Calculated properties

Q: What does AM05 give for the Ca-Cu-In compound CaCuIn$_2$ in Cmcm?
A: The electronic density of states near the Fermi level (within about 0.4 eV) is 0.336 states/eV per atom.

Task: estimate the r²SCAN result for ordered Cs$_{0.25}$K$_{0.75}$HfTe$_2$ in R3m.
Answer: electronic density of states near the Fermi level (within about 0.4 eV) 0.473 states/eV per atom and E$_{mix}$ (ref. KHfTe$_2$ and CsHfTe$_2$, both R3m) 10.28 meV per atom

Task: estimate the LDA result for the Mn-Co-Ni compound MnCoNi$_6$ in C2/m.
Answer: electronic density of states near the Fermi level (within about 0.4 eV) 1.467 states/eV per atom, spin polarization near E$_F$ -30.34 % and largest local magnetic moment (spin contribution) 2.986 μ_B

Task: estimate the HSE06 result for antimony-site cadmium (4-fold site) in ordered SrPd$_2$P$_{0.5}$Sb$_{1.5}$ in P$\bar{4}$m2 (sublattice concentration 1/12).
Answer: electronic density of states near the Fermi level (within about 0.4 eV) 0.398 states/eV per atom

Q: What does HSE06 give for TaWSSe$_3$ in P3m1?
A: The electronic density of states near the Fermi level (within about 0.4 eV) is 0.295 states/eV per atom.

Q: What does r2SCAN+D3(BJ) give for Sb$_3$AsAg$_4$Se$_8$ in R$\bar{3}$m?
A: The electronic density of states near the Fermi level (within about 0.4 eV) is 0.144 states/eV per atom and the E$_{mix}$ (ref. SbAgSe$_2$ and AsAgSe$_2$, both R$\bar{3}$m) is 8.166 meV per atom.

Task: estimate the r²SCAN result for Ba$_2$GeBi$_5$ in I4mm.
Answer: electronic density of states near the Fermi level (within about 0.4 eV) 0.478 states/eV per atom

Q: What does r²SCAN give for a neutral C vacancy in Hf4Cr2CN5 in P-3m1 (48-atom cell)?
A: The electronic density of states near the Fermi level (within about 0.4 eV) is 0.271 states/eV per atom, the spin polarization near E$_F$ is 5.67 %, the net spin magnetization integrated over the cell is 22.35 μ_B and the largest local magnetic moment (spin contribution) is 2.621 μ_B.

Q: What does optB88-vdW give for niobium-site tantalum (site 2 of 2) in Nb$_2$MoSe$_4$Te$_2$ in P3m1 (25% Ta doping)?
A: The electronic density of states near the Fermi level (within about 0.4 eV) is 0.681 states/eV per atom.

Task: estimate the SOGGA result for lanthanum-site calcium in Mg-La-Pd-Ga compound MgLaPd$_2$Ga in I$\bar{4}$m2 (sublattice concentration 1/5).
Answer: electronic density of states near the Fermi level (within about 0.4 eV) 0.551 states/eV per atom

Q: What does HSE06 give for a neutral Pd vacancy in LaPdAg2In4 in R-3m (32-atom cell)?
A: The electronic density of states near the Fermi level (within about 0.4 eV) is 0.359 states/eV per atom.

Task: estimate the r²SCAN result for Te substituting for I in Cs2TaI6 in Fm-3m (1 in 24).
Answer: electronic density of states near the Fermi level (within about 0.4 eV) 0.675 states/eV per atom

Task: estimate the HSE06 result for Co substituting for Mo in MoN in P3m1 (1 in 18).
Answer: electronic density of states near the Fermi level (within about 0.4 eV) 0.405 states/eV per atom

Q: What does rev-vdW-DF2 give for a neutral silver-site vacancy (site 1 of 3) in Au-Ag-Zn compound AuAg$_5$Zn$_6$ in P$\bar{1}$ (simulation box of 24 atoms) (remark: doubtful: the k-mesh, or the interpolation on it, may be too coarse)?
A: The electronic density of states near the Fermi level (within about 0.4 eV) is 0.263 states/eV per atom.

Q: What does PBEsol give for scandium-site titanium (site 1 of 3) in Mg-Sc-Pt compound MgSc$_3$Pt$_2$ in Pmc2$_1$ (sublattice concentration 1/12)?
A: The electronic density of states near the Fermi level (within about 0.4 eV) is 0.803 states/eV per atom.

Task: estimate the PBEsol result for neutral antisite platinum on the hafnium sublattice in CrB-type HfPt (simulation box of 24 atoms).
Answer: electronic density of states near the Fermi level (within about 0.4 eV) 0.529 states/eV per atom

Q: What does HSEsol give for a neutral platinum-site vacancy in BaPt$_2$As$_2$ (barium platinum arsenide) in I4/mmm (simulation box of 25 atoms)?
A: The electronic density of states near the Fermi level (within about 0.4 eV) is 0.329 states/eV per atom.

Q: What does PBEsol give for the Sr-Ag compound Sr$_4$Ag in Fmmm?
A: The electronic density of states near the Fermi level (within about 0.4 eV) is 1.057 states/eV per atom, the G$_{VRH}$ is 10.02 GPa, the aggregate Young's modulus Y (VRH) is 25.19 GPa, the Voigt-Reuss-Hill Poisson ratio ν$_{VRH}$ is 0.257, the speed of sound (longitudinal, polycrystalline) is 2.897 km s⁻¹ and the polycrystalline transverse sound velocity is 1.657 km s⁻¹.

Task: estimate the MGGAC result for neutral antisite ruthenium on the tungsten sublattice in RuWO$_5$ (ruthenium tungsten oxide) in Pmma (simulation box of 28 atoms).
Answer: electronic density of states near the Fermi level (within about 0.4 eV) 0.327 states/eV per atom

Q: What does r²SCAN give for the Zr-Ru-Sn compound Zr$_3$Ru$_2$Sn$_3$ in P$\bar{6}$2m?
A: The electronic density of states near the Fermi level (within about 0.4 eV) is 0.421 states/eV per atom.

Task: estimate the HSE06 result for Ca$_2$Mg$_5$As$_3$N$_2$ in I4/mmm.
Answer: electronic density of states near the Fermi level (within about 0.4 eV) 0.410 states/eV per atom

Task: estimate the HSE06 result for vanadium-site calcium in CsCl-type VRu (6.25% Ca doping).
Answer: electronic density of states near the Fermi level (within about 0.4 eV) 0.855 states/eV per atom

Q: What does HSE06 give for Nb substituting for Ta (next to 3 Mo and 11 Ta) in Ta6Mo in R-3m (1 in 24)?
A: The electronic density of states near the Fermi level (within about 0.4 eV) is 0.915 states/eV per atom.

Q: What does TM give for titanium-site tin (site 2 of 2) in Zr$_2$Ti$_4$NbN$_7$ (zirconium titanium niobium nitride) in R$\bar{3}$m (25% Sn doping)?
A: The electronic density of states near the Fermi level (within about 0.4 eV) is 0.307 states/eV per atom.

Task: estimate the PBEsol result for nitrogen-site phosphorus in Hf$_2$InN (hafnium indium nitride) in R$\bar{3}$m (sublattice concentration 1/7).
Answer: electronic density of states near the Fermi level (within about 0.4 eV) 0.378 states/eV per atom

Q: What does r²SCAN give for YRh2NiB in P2/m?
A: The electronic density of states near the Fermi level (within about 0.4 eV) is 0.140 states/eV per atom.

Q: What does r²SCAN give for a neutral Ta-on-Mo antisite (next to 3 C and 3 N) in Ta2Mo2CN3 in P3m1 (32-atom cell) (remark: doubtful: the cells may differ in a second way, such as a distortion that only some of them made, so their differences needn't come from the stated change)?
A: The electronic density of states near the Fermi level (within about 0.4 eV) is 0.300 states/eV per atom.

Q: What does mBEEF give for Er substituting for In (11-fold site) in Ni2In3 in P-3m1 (1 in 18)?
A: The electronic density of states near the Fermi level (within about 0.4 eV) is 0.458 states/eV per atom, the spin polarization near E$_F$ is -24.19 %, the net spin magnetization integrated over the cell is 2.923 μ_B and the largest local magnetic moment (spin contribution) is 2.611 μ_B.

Q: What does TM give for Hf$_6$IrSb$_2$ (hafnium iridium antimonide) in P31m?
A: The electronic density of states near the Fermi level (within about 0.4 eV) is 0.620 states/eV per atom.

Task: estimate the HSE06 result for zirconium-site hafnium (site 1 of 2) in ZrNiSi (zirconium nickel silicide) in Imm2 (sublattice concentration 1/8).
Answer: electronic density of states near the Fermi level (within about 0.4 eV) 0.434 states/eV per atom

Q: What does PBEsol give for SnGe$_3$C in Cm?
A: The electronic density of states near the Fermi level (within about 0.4 eV) is 0.148 states/eV per atom.

Task: estimate the HSE06 result for zinc-site cadmium (site 1 of 5) in Ir-Zn compound IrZn$_{15}$ in P$\bar{6}$m2 (sublattice concentration 1/45).
Answer: electronic density of states near the Fermi level (within about 0.4 eV) 0.200 states/eV per atom